crystal & case & theory & remark & Bader charge on Ti in the ground state [e] & Bader atomic charge q(Ti) in the core-hole final state, hole charge counted [e] \\
\hline
bare TiN(100) surface & surface Ti atom (bonded to 5 N, and to Si of the adsorbate; 0.1 Å below the adsorbate-free surface's top heavy atom) beside intact adsorbed Si2Cl6, adsorbed at an areal density of 0.86/nm² & r2SCAN on r2SCAN+rVV10 geometries & partly dissociated, with a bond stretched by over 18% & 1.77 & 1.39 \\
clean (001) face of TiSi2 in the C54 structure & surface Ti atom (bonded to H and 7 Si, and to N and Si of the adsorbate; 0.1 Å above the adsorbate-free surface's top heavy atom) beside reacted trisilylamine (split into H8NSi3 (on Si and Ti) and H (on Si and Ti)), adsorbed at an areal density of 0.64/nm² & r2SCAN on r2SCAN+rVV10 geometries & the thin slab distorts; the surface is metastable, as it has a lower form; other products may be lower & 1.31 & 0.90 \\